Simulation summary

At the r²SCAN on r²SCAN+rVV10 geometries level, a free-standing (001) slab of tetragonal (P42/nmc) HfO2 with 6 cation layers (indexing cell 3.6 Å × 3.6 Å × 5.2 Å, H2O uptake of 4 per 25 Å² per side) (remark: the same calculation in r2SCAN+rVV10 missed its lab check; the bare film is only metastable; it may have no barrier to the lower form; only metastable) shows a mean H2O uptake energy per molecule, relative to the adsorbate-free film (negative if downhill) of -0.898 eV.